DFT results

B4DyMg [Cmmm], (001)-oriented surface | DFT (r2SCAN) | vacuum work function: 3.5 eV
Zr$_{2}$OsIrSb$_{2}$ [P$\bar{4}$m2], (001) surface plane | DFT (r2SCAN) | surface energy: 1.6 J m⁻²